First-principles data

Q: What does r2SCAN meta-GGA give for Sc$_{3}$GaO$_{6}$ (R3, #146) (biaxial ε$_{∥}$ = -1.5%, (11-20) plane) (remark: doubtful)?
A: The harmonic average of the effective mass of holes over crystal directions is 1.380 m0.

Q: What does DFT (PBEsol) give for perovskite LaScO$_{3}$ (remark: doubtful)?
A: The harmonic average of the effective mass of holes over crystal directions is 1.004 m0.

Q: What does vdW-DF-C09 give for MgCdZnO$_{3}$ (P2$_{1}$, #4) (+3% biaxial strain in (001), no Poisson relaxation)?
A: The harmonic average of the effective mass of holes over crystal directions is 0.673 m0.

Task: estimate the DFT (PBEsol) result for ZrTiO$_{4}$ (P2$_{1}$/m, #11) (pressurized to 6 GPa) (remark: doubtful: the cell's symmetry or starting geometry may have kept it from a lower structure).
Answer: harmonic average of the effective mass of holes over crystal directions 2.798 m0

Q: What does DFT (PBE) give for GaAlP$_{2}$ (P3m1, #156) (uniaxial strain ε = +0.5% along [0001])?
A: The harmonic average of the effective mass of holes over crystal directions is 0.310 m0, the strain energy per atom is 0.258 meV per atom and the applied uniaxial stress (σ > 0 for tension) is 0.791 GPa.

Q: What does DFT (PBEsol) give for Hf3SiO8 (P2/m)?
A: The harmonic average of the effective mass of holes over crystal directions is 1.956 m0.

Task: estimate the DFT (PBE) result for TiSiO4 (Cmmm) (-0.5% biaxial strain in the (001) plane).
Answer: harmonic average of the effective mass of holes over crystal directions 1.815 m0, strain energy per atom 0.600 meV per atom and direction-averaged in-plane stress σ$_{ip}$ (positive for tension) -2.081 GPa

Q: What does DFT (PBEsol) give for ScIn$_{3}$O$_{6}$ (R3, #146) (uniaxial strain ε = -1% along [11-20]) (remark: doubtful)?
A: The harmonic average of the effective mass of holes over crystal directions is 1.905 m0.